crystal & system & theory & remark & segregation energy from the sixth atomic layer to an adatom's place (negative if favourable) [eV] & segregation energy from the sixth atomic layer to the top atomic layer (a site that bears an adatom) (negative if favourable) [eV] & segregation energy from the sixth atomic layer to the top atomic layer (a threefold site) (negative if favourable) [eV] & E$_{seg}$ (layer 6 → layer 2), negative if favorable [eV] & segregation energy from the sixth atomic layer to the third atomic layer, negative if favourable [eV] \\
\hline
bare Ge(111)-(2×2) surface with adatoms & neutral Si atom on Ge's site, slab model with a 1.66 nm² lateral cell & r2SCAN+rVV10 & this method missed its lab check & 0.37 & 0.16 & 0.36 & -0.03 & -0.01 \\
bare Si(111)-(2×2) surface with adatoms & neutral Sn atom on Si's site, slab model with a 1.54 nm² lateral cell & r2SCAN+rVV10 & this method missed its lab check & -1.15 & -0.63 & -0.68 & -0.42 & -0.19 \\